{"compound": "TiGeSi2N4O2", "space_group": "P1", "method": "AM05", "mixing energy relative to GeSiN2O and TiSiN2O in the P21 structure [meV/atom]": 14.15}